tellurobismuthite (bismuth telluride), carbon substituting for bismuth (C_Bi) / HSE (remark: spin-orbit coupling matters here, and is left out; a charge may not be stable; this method missed its lab check) / E(3+/+) - E_VBM 0.06 eV / E(0/−) - E_VBM 0.75 eV / E_CBM - E(0/−) 0.11 eV
reaction Mo(CH3C(O)CC(CH3)O)(acac)* → Mo(acac)* + CH3C(O)CC(CH3)O* on Mo(110) precovered with 11.4 O per nm², 1.75 nm² cell, acac: acetylacetonate / RPBE//rev-vdW-DF2 (remark: the layer has a lower arrangement that the search missed; the layer rearranges into a higher form than its reference, and a lower one may exist; the barrier may be too low, as DFT didn't follow the whole path; the clean surface was searched harder than the layer; the clean surface's cell may differ in width) / change in apparent activation energy relative to the clean surface, both measured from the gas phase 3.44 eV
chlorine adatom on aluminum (110) / r2SCAN+rVV10 / shortest distance to an Al atom at the transition state of the lowest-barrier hop 2.28 Å / z_TS − z_top(clean) for the lowest-barrier hop 2.04 Å / q_Bader(TS), lowest-barrier hop -0.89 e / absolute value of the Hirshfeld-projected spin moment on the adatom, easiest-hop TS 0.00 Bohr magnetons
h-BN-like bulk ZnO (layers kept flat) with 4.17% of the cations replaced by Li and 2.08% of the O atoms removed for charge compensation, fully relaxed Zn46Li2O47 supercell, one special quasi-random structure / HSE06 on r2SCAN+rVV10 geometries (remark: not checked against measurements) / valence band offset relative to the wurtzite phase (anion-aligned) -0.03 eV / conduction band minimum relative to that of the wurtzite phase, anion-aligned -0.02 eV
As2Se3 in non-crystalline form, one N2 molecule, at one supercell's bottleneck, with a closest N–As contact of 2.96 Å and its centre 2.2 Å from the nearest atom of the empty host / r2SCAN+rVV10 (remark: a learned potential made the glass; a lower path may be missing) / hop length d over the migration barrier 6.2 Å / maximum host-atom displacement between the endpoints of the migration step 1.5 Å / activation energy for that single hop out of the shallower well (coarser computational settings) 0.52 eV / E_m of that single hop from its lower-energy site (coarser settings) 0.67 eV
reaction Pt(CH3)2(CO)2* → Pt(CH3)2(CO)* + CO* on Si-terminated PtSi(011) (axes b < a < c) precovered with 15.8 Si per nm², in-plane cell area 1.58 nm² / r2SCAN+rVV10//rev-vdW-DF2 (remark: the same calculation in rev-vdW-DF2 missed its lab check on clean surfaces' barriers; the surface itself rearranges; the search may have missed a lower arrangement of the layer) / activation energy from the adsorbed reactant 0.51 eV / E_TS − E(gas-phase reactant) -0.65 eV / change in apparent activation energy relative to the clean surface, both measured from the gas phase 0.58 eV
amorphous phase of InGaZnO4 (3 K/ps quench), O atom (neighbours Ga at 1.83 Å (which has 4 O), Zn at 1.98 Å (5 O), Zn at 2.02 Å (4 O), In at 2.24 Å (6 O); 2.24 Å from the defect) at an O vacancy (charge +2; the missing O was bonded to 2 Ga and 2 Zn; nearest metals Ga at 2.1 Å, Zn at 2.2 Å, Zn at 2.3 Å, Ga at 2.4 Å and In at 3.4 Å) / LAK on r2SCAN geometries (remark: such values missed their lab check; a learned potential made the glass) / C_Q (e²qQ/h) of ¹⁷O -2.91 MHz / electric-field-gradient (EFG) asymmetry η 0.78
MgZn3Se4 (P-43m), La on Mg's site, an ordered alloy / DD-RSH-CAM / closest lanthanum–selenium distance, charge state +1 2.83 Å / lanthanum displacement from the lattice site in the +1 charge state 0.04 Å
α-cristobalite SiO2(101) with 4.9 Q3 silanols (single Si-OH) per nm², reaction O-Cu(acac)* + H2 → O-CuH* + Hacac (co-reactant's ligand exchange; following O-H* + Cu(acac)2 → O-Cu(acac)* + Hacac; the grafted Cu is bonded to one O of the surface), A = 1.63 nm² per surface cell / RPBE//r2SCAN+rVV10 (remark: r2SCAN+rVV10 missed its lab check on barriers) / barrier height referenced to the adsorbed state 1.22 eV / transition-state energy relative to the separated reactants 1.46 eV / reverse activation barrier measured from the adsorbed final state 0.66 eV / ΔE‡_overall, largest rise from any state to a subsequent one, desorption step included 1.46 eV
amorphous indium gallium oxide with an atomic In:Ga ratio of 1:1, O atom (bonded to 1 In and 2 Ga; 3.22 Å from the defect) at an O vacancy with one H 2.1 Å away (charge -1; as H on metal; the missing O was bonded to 3 Ga; the metals nearest to the vacant site are Ga at 1.7 Å, In at 1.7 Å, Ga at 2.7 Å, Ga at 3.3 Å and Ga at 3.4 Å) / r²SCAN (remark: not checked against measurements; a learned potential made the glass; metals trap two of the electrons, and in HSE06 such forms are almost never as stable as charge +1; includes a lasting rearrangement of the glass; without the cell's charged background, about 0.2 eV higher per unit of positive charge; with the core hole its sign may differ) / O 1s binding energy shift in the initial-state approximation, relative to the O mean in the pristine film 0.10 eV / O 1s BE shift (initial state only, same atom, defective minus pristine) -0.05 eV
dissociation of adsorbed Si2Cl6 into 2 SiCl3* on Si-terminated tetragonal MoSi2(112) precovered with 12.1 F atoms nm⁻², in-plane cell area 1.24 nm² / optB88-vdW//rev-vdW-DF2 (remark: the same calculation in rev-vdW-DF2 missed its lab check on clean surfaces' barriers; the surface itself rearranges; may include a further rebuilding of the surface; only an estimate, as no saddle converged) / activation energy from the adsorbed reactant 2.89 eV / E_TS − E(gas-phase reactant) 2.07 eV
reaction Ni(iPr-amd)2* + H* → Ni(iPr-amd)* + HiPr-amd* on Al-terminated Ni2Al3(10-11), HiPr-amd: N,N'-diisopropylacetamidine, iPr-amd: N,N'-diisopropylacetamidinate / r2SCAN+rVV10//rev-vdW-DF2 (remark: the same calculation in rev-vdW-DF2 missed its lab check; the barrier may be far too high, as the path may not begin at the reactant's lowest pose) / activation barrier with respect to the separately adsorbed reactants 1.87 eV
adsorbate-free Ir(111), N atom (in NH; bonded to H, and to 3 Ir of the surface) of the adsorbed product of the step NH2* → NH* + H* (earlier: NH2 is adsorbed alone), adsorbate coverage of 0.98 per nm² / PBEsol ΔSCF on r2SCAN+rVV10 geometries (remark: not checked against measurements; the product may have lower forms) / XPS chemical shift of N 1s vs. N bonded to 3 H in NH3(g) (adsorbate-free surface work function added) -1.47 eV
subsurface P interstitial in CoSi2(110) (Co/Si termination), 1.2 phosphorus atoms per nm², in the most stable of the sites lying up to 2.15 Å under the surface / rev-vdW-DF2 (remark: this method missed its lab check on pure metals) / P absorption energy E_abs referenced to gas-phase PH3 − 3/2 H2 (negative values are exothermic) 2.33 eV / relative energy (on-surface phosphorus taken as zero) 3.32 eV
hydrogen-passivated Si(100)-2×1 surface with one hydrogen atom on each dimer atom, etch step (*Si)2(*SiH)Si• + BCl3(g) → (*Si)2(*SiH)SiCl + BCl2(g) (the dangling bond taking Cl from BCl3), simulation cell of 1.18 nm² / rev-vdW-DF2//r2SCAN+rVV10 (remark: r2SCAN+rVV10 missed its lab check on barriers; semilocal DFT tends to lower or remove radicals' barriers) / E_act (adsorbed reactants → TS) 1.24 eV / transition-state energy relative to the separated reactants 0.62 eV / E(TS) − E(adsorbed products) 0.01 eV / ΔE_overall (maximum of later-state minus earlier-state energy, incl. desorption) 1.46 eV
rutile tin dioxide (P42/mnm, #136), carbon substituting for oxygen (C_O), spin state with total moment 1 μB for defect charge +5 and 0 μB for defect charge +4, metastable form of the defect at charge +4 / HSE (remark: it has rearranged away from the named sites; one charge is never the lowest (negative U); the same atoms are lower as another defect; an unsure charge correction; from an extrapolated curve; such barriers missed their lab check, and real ones can be far lower) / Marcus barrier for electron capture in charge state +5 0.15 eV / Marcus barrier height for hole trapping at the defect with charge +4 0.06 eV
amorphous Ga-Zn oxide (Ga:Zn = 1:5), O atom (neighbours Zn at 1.96 Å (which has 4 O), Zn at 2.03 Å (4 O), Zn at 2.05 Å (4 O), Zn at 2.10 Å (4 O)), defect-free, quenched sample 2, 1 eV broadening, energy scale calibrated to ZnO's measured peak / LAK with a full core hole on r2SCAN geometries (remark: such values missed their lab check; a learned potential made the glass) / oxygen K-edge XAS onset (0.25 Mb cross-section threshold) 531.60 eV / centroid energy of the O K-edge absorption spectrum between 528 and 548 eV 538.34 eV / location of the 1st of 2 maxima in the O K-edge absorption cross-section 533.6 eV / E_peak (O K-edge XAS, 2nd of 2 peaks) 537.4 eV
amorphous GeS2, one H2O molecule, at one cell's bottleneck, centred 2.97 Å from the nearest atom of the undisturbed glass, closest contact H to S 2.76 Å / rev-vdW-DF2 on r2SCAN+rVV10 geometries (remark: not checked against measurements; a learned potential made the glass; what the saddle joins is unconfirmed; the top is approximate, as no saddle converged) / permeation barrier (highest point on the lowest-barrier path through the glass, relative to the free gas) -0.08 eV / migration barrier from the lowest-energy site to the highest saddle point on the most favorable path through the glass 0.41 eV
the sublimation Al2(C8H18As)2(Et)4(s) → Al2(C8H18As)2(Et)4(g) (C8H18As has SMILES CC(C)(C)[As-]C(C)(C)C), molecular crystal, space group P2/c, 2 formula units per primitive cell, hypothetical packing copied from the In analogue / rev-vdW-DF2 (remark: this method missed its lab check on differences between like compounds; this functional's sublimation energies depend on the pseudopotentials) / electronic sublimation energy (no vibrational corrections) 156.0 kJ/mol / molar enthalpy of sublimation at T = 298 K, taken as the electronic sublimation energy minus 2RT 151.0 kJ/mol / E(unrelaxed isolated molecule) − E(crystal per molecule) 165.6 kJ/mol / energy of the gas-phase optimised molecule relative to the isolated molecule in its crystal conformation -9.6 kJ/mol
cubic AlN (aluminum nitride) (F-43m, #216), (111)[-1-12] shear loading, all other σ_ij = 0 / r²SCAN / relative volume change at 1.4% shear strain 0.0 % / relative volume change at 3.5% shear strain 0.0 % / relative volume change at 7% shear strain -0.1 % / relative volume change at 10.5% shear strain -0.2 % / relative volume change at 14% shear strain -0.4 % / relative volume change at 17.5% shear strain -0.6 %
one-layer MoS2 with 1.4 S atoms per nm² replaced by Cl, recoil ejection of Mo from the surface, outward normal recoil of Mo (5 Mo-S, 1 Mo-Cl surface bonds, depth 1.77 Å below the top atom), cell area 1.40 nm², 0 K / HSE06 on r2SCAN geometries (remark: not checked against measurements) / rigid dissociation energy for loss of neutral Mo (no atoms relaxed) 11.05 eV
hexagonal VSi2 (vanadium disilicide) (P6222, #180), O_i migration / RPBE on rescaled r2SCAN geometries (remark: not checked against measurements; a lower path may have been missed; by separate channels that join only at a higher energy) / diffusion barrier in the (001) plane without zero-point correction 0.29 eV / energy barrier to diffusion parallel to the (001) plane with zero-point vibrational energy from r2SCAN 0.26 eV
uncovered GaAs (110) crystal face, etch step COF2(g) → COF (on 1 As) + F (on 1 Ga) (COF2 breaking its C-F bond), simulation cell of 1.35 nm² / rev-vdW-DF2//r2SCAN+rVV10 (remark: not checked against measurements; the path starts from an adduct; the saddle covers only a later part of the step) / E_act (adsorbed reactants → TS) 0.02 eV / transition-state energy relative to the separated reactants -0.32 eV / effective activation energy E_a,eff (greatest rise from any state to any later state) 0.02 eV
Zr2Al2O7 in non-crystalline form, reaction Zr-O + HCl → Zr-Cl + H-O of one molecule with one Zr-O bond, d(Zr–O) = 2.17 Å, site selected for a low-lying TS and product, Zr attacked (7 O neighbours), O leaving (1 Al + 2 Zr, at 99° and 138° to the bond) / r2SCAN+rVV10 (remark: a learned potential made the glass; other bonds change too; the molecule falls apart with no barrier; the attacked bond doesn't fully break) / change in zero-point energy on reaction (from the free molecule and the empty glass) 0.17 eV